DFT results

Compound, Symmetry, System, Method, Remark, Result
(11-20)-oriented GdTlSe2 surface, R-3m, 6.2 Å film, DFT (PBEsol), -, E_vac − E_CBM 3.81 eV
(100)-oriented W3CrB4 surface, Imm2, 6.1 Å film, HSE06 hybrid DFT, -, theoretical E_gap 0.00 eV
(100)-oriented HfPt2Si2 surface, I4/mmm, 5.9 Å film, r2SCAN meta-GGA, -, surface energy 1.47 J/m^2
MgI2, P3m1, "substitutional tellurium on the iodine site (Te(I)) (site 3 of 6), 1 in 24", HSE06+D3(BJ), -, theoretical largest gap near EF 3.107 eV; theoretical occupied-unoccupied gap 0.000 eV; total spin moment ms of the cell 1 μB; max. atomic spin moment ms 0.523 μB
(11-20)-oriented CoNi2Cu surface, R-3m, 3.7 Å film, HSE06 hybrid DFT, doubtful: it includes the strain energy of another functional's geometry, surface energy 1.51 J/m^2
NaCa2AgBr6, R3, "substitutional lutetium on the calcium site (Lu(Ca)) (site 1 of 2), 1 in 6", GAM, doubtful: it includes the strain energy of another functional's geometry, energy of substitution 2.43 eV
(100)-oriented SrNi2P2 surface, I4/mmm, 15.6 Å film, DFT (PBEsol), -, surface energy 1.12 J/m^2
HgPbO3, R-3, "(11-20) surface, 5.8 Å film", DFT (PBEsol), -, ionisation energy 6.80 eV
Y3GeTe2, Immm, "neutral tellurium monovacancy (V(Te)), 30-atom cell, from the pure elements", MACE-MPA-0 (machine-learned potential), -, ΔEf 3.79 eV
ScAgAl, P-62c, -, HISS, -, theoretical E_gap 0.00 eV
NbW3S7Se, Cm, "Sb substituting for S (site 4 of 7), 1 in 14", HSE12, -, density of states within about 0.4 eV of the Fermi energy 0.169 states/eV per atom
MnNi3Se4, P-43m, -, MACE-MPA-0 (machine-learned potential), -, average volume per atom 19.4 Å^3/atom